Q: What does HSE06 ΔSCF on r2SCAN+rVV10 geometries give for a Si atom (bonded to O and 3 C) of intact adsorbed SiMe3(OMe) on p(2×2) asymmetric-dimer reconstruction of clean Ge(100) (surface coverage 0.78 nm⁻²) (remark: its lab check passed, but had no case like this)?
A: The Si 2p3/2 core-level binding energy (CLBE, from the surface's pre-adsorption vacuum level, aligned to one measured peak) is 106.53 eV.

Q: What does r2SCAN ΔSCF on r2SCAN+rVV10 geometries give for a surface Si atom (bonded to 2 Si and 4 Ti, and to Si of the adsorbate; 0.1 Å above the adsorbate-free surface's top heavy atom; one of 2 alike) beside intact adsorbed SiF2 on clean C54-TiSi2(001) (surface coverage 0.64 nm⁻²) (remark: its lab check passed, but had no case like this; the thin slab distorts; the surface is metastable, as it has a lower form; a bond of the surface opens)?
A: The Si 2p3/2 core-level binding energy (CLBE, Fermi-level reference, aligned to one measured peak) is 99.04 eV, the ΔBE(Si 2p3/2) vs. the substrate peak is 0.07 eV, the initial-state contribution to the substrate-referenced silicon 2p3/2 binding-energy shift is 0.09 eV and the ΔBE_final(Si 2p3/2) vs. substrate peak is -0.02 eV.

Q: What does PBEsol ΔSCF on r2SCAN+rVV10 geometries give for a Si atom (in C5H14OSbSiTe; bonded to 3 C and Te) of the adsorbed product of the step O-Sb(OEt)2* + Te(SiMe3)2 → O-Sb(OEt)(Te(SiMe3))* + SiMe3(OEt) (earlier: Sb(OEt)3 binds at O-H and loses OEt as EtOH) on α-cristobalite SiO2(101) slab with single (Q3) silanols at a coverage of 4.9 nm⁻² (surface coverage 0.61 nm⁻²) (remark: its lab check passed, but had no case like this; the product may have lower forms; less sure, as electrons probably drifted into a level that the hole pulls down)?
A: The Si 2p3/2 core-level binding energy (CLBE, from the surface's pre-adsorption vacuum level, aligned to one measured peak) is 106.00 eV and the ΔBE(Si 2p3/2) vs. the substrate peak is -2.41 eV.

Task: estimate the HSE06 ΔSCF on r2SCAN+rVV10 geometries result for a Si atom (in SiH4, which has no bond to the surface; bonded to 4 H) of reacted Si2H6 (split into H4Si (with no bond to the surface) and FH2Si (with F from the slab, on Si)) on Si(100)-(2×1) with two F atoms per dimer, one at each end (surface coverage 0.85 nm⁻²) (remark: its lab check passed, but had no case like this; other products may be lower).
Answer: Si 2p3/2 core-level binding energy (CLBE, from the surface's pre-adsorption vacuum level, aligned to one measured peak) 106.57 eV and ΔBE(Si 2p3/2) vs. the substrate peak 0.85 eV

Task: estimate the PBEsol ΔSCF on r2SCAN+rVV10 geometries result for a Si atom (in SiH; bonded to H, and to 3 Pt of the surface) of reacted SiH4 (split into SiH (on Pt) and 3 × H (on Pt)) on adsorbate-free Pt (111) facet (surface coverage 0.94 nm⁻²) (remark: its lab check passed, but had no case like this; other products may be lower).
Answer: Si 2p3/2 core-level binding energy (CLBE, Fermi-level reference, aligned to one measured peak) 99.78 eV

Q: What does RPBE ΔSCF on r2SCAN+rVV10 geometries give for a Si atom (in ClH2Si; bonded to 2 H and Cl, and to 2 Cu of the surface) of reacted SiH2Cl2 (split into ClH2Si (on Cu) and Cl (on Cu)) on adsorbate-free Cu (100) facet (surface coverage 0.99 nm⁻²) (remark: its lab check passed, but had no case like this; other products may be lower)?
A: The Si 2p3/2 core-level binding energy (CLBE, Fermi-level reference, aligned to one measured peak) is 100.41 eV.

Q: What does PBEsol ΔSCF on r2SCAN+rVV10 geometries give for a Si atom (bonded to 2 H, and to 4 Mo of the surface) of intact adsorbed SiH2 on bare Mo(110) (coverage 0.89 per nm²) (remark: its lab check passed, but had no case like this; at best metastable, as a reacted form is lower)?
A: The Si 2p3/2 core-level binding energy (CLBE, Fermi-level reference, aligned to one measured peak) is 99.28 eV.

Task: estimate the r2SCAN ΔSCF on r2SCAN+rVV10 geometries result for a Si atom (in a molecule with no bond to the surface; bonded to 2 H and 2 N) of intact adsorbed SiH2(NHtBu)2 on β-Si3N4(0001) surface with 6.0 NH2 and 6.0 NH groups per nm² (surface coverage 0.67 nm⁻²) (remark: its lab check passed, but had no case like this).
Answer: Si 2p3/2 core-level binding energy (CLBE, from the surface's pre-adsorption vacuum level, aligned to one measured peak) 105.16 eV, ΔBE(Si 2p3/2) vs. the substrate peak 0.49 eV, initial-state contribution to the substrate-referenced silicon 2p3/2 binding-energy shift -0.11 eV and ΔBE_final(Si 2p3/2) vs. substrate peak 0.60 eV

Task: estimate the HSE06 ΔSCF on r2SCAN+rVV10 geometries result for a Si atom (in C4H12NSi; bonded to 2 H and N, and to O of the surface) of the adsorbed product of the step O-H* + SiH2(NEt2)2 → O-SiH2(NEt2)* + HNEt2 on hydroxylated anatase TiO2(001) surface (4.7 terminal OH/nm²) (surface coverage 0.78 nm⁻²) (remark: its lab check passed, but had no case like this; the real surface's full reconstruction is left out; the product may have lower forms).
Answer: Si 2p3/2 core-level binding energy (CLBE, from the surface's pre-adsorption vacuum level, aligned to one measured peak) 106.37 eV

Task: estimate the PBEsol ΔSCF on r2SCAN+rVV10 geometries result for a Si atom (in Cl2HSi; bonded to H and 2 Cl, and to O of the surface) of reacted SiHCl3 (split into Cl2HSi (on O) and Cl (on In)) on bare (111) slab of bixbyite-phase In2O3 (surface coverage 0.56 nm⁻²) (remark: its lab check passed, but had no case like this; other products may be lower).
Answer: Si 2p3/2 core-level binding energy (CLBE, from the surface's pre-adsorption vacuum level, aligned to one measured peak) 108.06 eV

Q: What does RPBE ΔSCF on r2SCAN+rVV10 geometries give for a Si atom (bonded to H, and to 3 W of the surface) of intact adsorbed SiH4 on adsorbate-free W (110) facet (surface coverage 0.88 nm⁻²) (remark: its lab check passed, but had no case like this; partly dissociated, with a bond stretched by over 18%; at best metastable, as a reacted form is lower)?
A: The Si 2p3/2 core-level binding energy (CLBE, Fermi-level reference, aligned to one measured peak) is 100.21 eV.

Q: What does r2SCAN ΔSCF on r2SCAN+rVV10 geometries give for a Si atom (in Cl4Si2; bonded to 2 Cl and Si, and to O of the surface; one of 2 alike) of reacted Si2Cl6 (split into Cl4Si2 (on Cu and O) and 2 × Cl (on Cu)) on clean Cu2O(111) surface (surface coverage 0.81 nm⁻²) (remark: its lab check passed, but had no case like this; another termination may be more stable; the surface is metastable, as it has a lower form; other products may be lower; less sure, as electrons probably drifted into a level that the hole pulls down)?
A: The Si 2p3/2 core-level binding energy (CLBE, from the surface's pre-adsorption vacuum level, aligned to one measured peak) is 107.09 eV.

Task: estimate the RPBE ΔSCF on r2SCAN+rVV10 geometries result for a surface Si atom (bonded to 3 Co and 2 Si, and to In of the adsorbate; level with the adsorbate-free surface's top heavy atom; one of 2 alike) beside reacted InMe3 (split into CH3In (on Co and Si), CH3 (on Co and Si) and CH3 (on Si)) on clean CoSi2(111) surface with Si–Co–Si trilayer termination (surface coverage 0.91 nm⁻²) (remark: its lab check passed, but had no case like this; other products may be lower).
Answer: Si 2p3/2 core-level binding energy (CLBE, Fermi-level reference, aligned to one measured peak) 98.92 eV and ΔBE(Si 2p3/2) vs. the substrate peak -0.58 eV

Task: estimate the r2SCAN ΔSCF on r2SCAN+rVV10 geometries result for a surface Si atom (bonded to 2 Ge and Si, and to Mo of the adsorbate; 0.5 Å below the adsorbate-free surface's top heavy atom) beside reacted Mo(CO)6 (split into C5MoO5 (on Ge and Si) and CO (on Si)) on (100)-oriented Si0.5Ge0.5 with a bare surface (tilted dimers, p(2×2) superstructure) (surface coverage 0.82 nm⁻²) (remark: its lab check passed, but had no case like this; one random arrangement of the alloy; other products may be lower).
Answer: Si 2p3/2 core-level binding energy (CLBE, from the surface's pre-adsorption vacuum level, aligned to one measured peak) 103.99 eV, ΔBE(Si 2p3/2) vs. the substrate peak -0.22 eV, initial-state contribution to the substrate-referenced silicon 2p3/2 binding-energy shift -0.07 eV and ΔBE_final(Si 2p3/2) vs. substrate peak -0.15 eV